Simulation summary

Formula & Symmetry & System & Theory & Result \\
\hline
HfTaC$_2$ & P2/m & - & DFT (r2SCAN) & average DOS within approximately ±0.4 eV of the Fermi level 0.241 states/eV per atom \\
TaSn$_3$Se$_8$ & P2/m & -1% biaxial strain parallel to (010) & r²SCAN+D3(BJ) & average DOS within approximately ±0.4 eV of the Fermi level 0.183 states/eV per atom; energy relative to the unstrained structure 1.418 meV atom⁻¹; mean in-plane stress σ$_∥$ (positive = tensile) -0.839 GPa \\
Pd$_{12}$Sn$_3$Sb & Pmm2 & constrained to the Cu$_{12}$Sn$_3$Sb lattice & DFT-PBE & average DOS within approximately ±0.4 eV of the Fermi level 0.394 states/eV per atom \\
ZrWSn$_2$S$_8$ & C2/m & under +1.12% shear between [010] and [001] & DFT-PBEsol & average DOS within approximately ±0.4 eV of the Fermi level 0.384 states/eV per atom \\
PdNiGeSi & Pm & - & DFT (r2SCAN) & average DOS within approximately ±0.4 eV of the Fermi level 0.271 states/eV per atom \\
TiV$_3$O$_8$ & P2/m & under 15 GPa pressure & DFT (LDA) & average DOS within approximately ±0.4 eV of the Fermi level 0.556 states/eV per atom; spin polarisation of the electronic states near the Fermi level 45.49 %; highest spin magnetic moment among all atomic sites 0.786 Bohr magnetons \\
KCo$_2$Zn$_9$ & P6/mmm & under 9 GPa pressure & AM05 & average DOS within approximately ±0.4 eV of the Fermi level 0.672 states/eV per atom \\
MoTiSe$_3$Te & P2$_1$/m & under uniaxial strain of -0.5% in the [100] direction & rev-vdW-DF2 & average DOS within approximately ±0.4 eV of the Fermi level 0.342 states/eV per atom; energy relative to the unstrained structure 0.211 meV atom⁻¹; tension-positive uniaxial stress -0.612 GPa \\